Ga2GeSiTe2 (space group R3m) was studied in r2SCAN+rVV10, where its total magnetic moment per atom equals 0.0 μ_B/atom.